First-principles data

Crystal  System  Functional  Remark  Result
reaction Mo(PhEt)* → Mo(cyclo[C(CHCH3)CHCHCHCHCH])* + H* on Mo(321)  PhEt: ethylbenzene  harmonic transition-state theory on r2SCAN+rVV10//rev-vdW-DF2  the same calculation in rev-vdW-DF2 missed its lab check on barriers; an adsorbate's ring lies on the surface, and has nearly left its metal; the barrier may be too low, as DFT didn't follow the whole path  log10 of the forward rate constant in s⁻¹ (200 °C) 9.1; log10 of the forward rate constant in s⁻¹ (300 °C) 9.8; log10 of the forward rate constant in s⁻¹ (400 °C) 10.4
reaction Ru(EtCp)(dmpd)* → Ru(cyclo[C(CH2CH3)CCHCHCH])(dmpd)* + H* on Ru(10-15) precovered with 1.2 (EtCp) per nm²  1.69 nm² cell, dmpd: 2,4-dimethylpentadienyl  harmonic transition-state theory on RPBE//rev-vdW-DF2  may be too fast, as any rise to the separated fragments isn't counted  log10 of the forward rate constant in s⁻¹ (200 °C) -5.0; log10 of the forward rate constant in s⁻¹ (300 °C) -2.0; log10 of the forward rate constant in s⁻¹ (400 °C) 0.2; log10 of the reaction probability per collision from the gas (300 °C, if the layer doesn't block it) -13.5
reaction Ir(EtCp)(cod)* → Ir(cod)* + (EtCp)* on Ir(211) precovered with 7.7 CO per nm²  1.82 nm² cell, cod: 1,5-cyclooctadiene  harmonic transition-state theory on r2SCAN+rVV10//rev-vdW-DF2  the same calculation in rev-vdW-DF2 missed its lab check on clean surfaces' barriers; DFT didn't follow the whole path; may be too fast, as any rise to the separated fragments isn't counted  log10 of the forward rate constant in s⁻¹ (200 °C) 3.7; log10 of the forward rate constant in s⁻¹ (300 °C) 5.3; log10 of the forward rate constant in s⁻¹ (400 °C) 6.5
HN(CH₃)₂(ads) → CH₃NHCH₂(ads) + H(ads) on CoSi₂(110) with mixed Co/Si termination  -  harmonic transition-state theory on optB88-vdW//rev-vdW-DF2  the same calculation in rev-vdW-DF2 missed its lab check on barriers  log10 of the forward rate constant in s⁻¹ (200 °C) 2.2; log10 of the forward rate constant in s⁻¹ (300 °C) 4.0; log10 of the forward rate constant in s⁻¹ (400 °C) 5.3; log10 of the backward rate constant in s⁻¹ (300 °C, per site at unit coverages) 3.4; log10 of the reaction probability per collision from the gas (300 °C) -2.6
reaction Rh(cod)(Cp)* → Rh(cyclo[CH2CH2CHCHCH2CHCHCH])(Cp)* + H* on Rh(111) precovered with 7.6 CO per nm²  1.57 nm² cell, cod: 1,5-cyclooctadiene  harmonic transition-state theory on RPBE//rev-vdW-DF2  the barrier may be too high, as the path starts above the reactants' lowest state; may be too fast, as any rise to the separated fragments isn't counted; the reactant is unbound in this method, so this means little  log10 of the forward rate constant in s⁻¹ (200 °C) 7.0; log10 of the forward rate constant in s⁻¹ (300 °C) 8.2; log10 of the forward rate constant in s⁻¹ (400 °C) 9.0
reaction Al(CH3CH(CH2)CH3)(iPr-amd)* → Al(CH3CH(CH2)CH3)* + iPr-amd* on Al-terminated NiAl(100)  iPr-amd: N,N'-diisopropylacetamidinate  harmonic transition-state theory on rev-vdW-DF2  this method missed its lab check on barriers; DFT didn't follow the whole path  log10 of the forward rate constant in s⁻¹ (200 °C) 3.5; log10 of the forward rate constant in s⁻¹ (300 °C) 5.2; log10 of the forward rate constant in s⁻¹ (400 °C) 6.4; log10 of the backward rate constant in s⁻¹ (300 °C, per site at unit coverages) -0.5
CH₃CCHCCH₃(ads) → CH₃CCHCCH₂(ads) + H(ads) on Al/Cu-terminated θ-CuAl₂(101)  -  harmonic transition-state theory on optB88-vdW//rev-vdW-DF2  the same calculation in rev-vdW-DF2 missed its lab check on barriers; the surface itself rearranges  log10 of the forward rate constant in s⁻¹ (200 °C) 3.1; log10 of the forward rate constant in s⁻¹ (300 °C) 4.8; log10 of the forward rate constant in s⁻¹ (400 °C) 6.0